compound	space group	system	method	calculated surface electronic gap [eV]
Gd$_2$B$_4$O$_9$	#2	(10$\bar{1}$) surface, outermost layer BO, subsurface O	r²SCAN	4.21
zinc arsenate (Zn$_3$(AsO$_4$)$_2$)	#14	(011) surface, outermost layer O (out of AsO), subsurface Zn, O, As (out of AsO) and O	r²SCAN	2.68
NiO$_4$F$_2$	#29	(100) surface, outermost layer O, subsurface O and O	r²SCAN+rVV10	1.56
beta-osmium tetraphosphide	#2	(11$\bar{2}$) surface, outermost layer 2 P, subsurface 3 P	r²SCAN	0.00
ZrPN3	C2/c	(22-1) surface, ending in 2 N over N	r²SCAN	1.83
TiNaRbO$_3$	#15	(101) surface, outermost layer O, subsurface RbNaTiO	r²SCAN	3.64
lithium niobite (LiNbO$_2$)	-	(10$\bar{1}$1) surface, outermost layer half a plane of Li, subsurface Nb	r²SCAN	0.23
MnWO4	P2/c	(010) surface, ending in 2 O over Mn	r²SCAN+U	2.58